Computed values

* N$_8$Si$_5$Zr (R$\bar{3}$m): GFN1-xTB (tight binding) bulk elastic modulus 227 GPa
* Li2PtO2 (Immm): DFT-PBEsol bulk elastic modulus 99 GPa
* Ga2PAs (Pmn21): DFT-r2SCAN bulk elastic modulus 81 GPa
* Al$_4$TiW (Amm2): MACE-MPA-0 (machine-learned potential) bulk elastic modulus 147 GPa
* La2CuVS6 (Fm-3m): SevenNet-0 (machine-learned potential) bulk elastic modulus 86 GPa
* Ba2SrTi3O9 (Cm): MACE-MPA-0+D3(BJ) (machine-learned potential) bulk elastic modulus 127 GPa
* C$_8$Si$_7$Ta (P3m1): PET-OMat-S (machine-learned potential) bulk elastic modulus 204 GPa
* AgCoCu (P3m1): MACE-MPA-0 (machine-learned potential) bulk elastic modulus 123 GPa
* Ba$_2$O$_6$RuTa (Fm$\bar{3}$m): MACE-MPA-0 (machine-learned potential) bulk elastic modulus 162 GPa
* Ni$_3$Pd (P4/mmm): EAM (force field) bulk elastic modulus 155 GPa
* alpha-Ta: DFT-PBEsol bulk elastic modulus 208 GPa; vs experiment: bulk modulus 194.2 GPa (298 K, isothermal, ultrasonic)
* As$_6$Mo$_2$TaW (Cm): PET-MAD-S 1.6 (machine-learned potential) bulk elastic modulus 98 GPa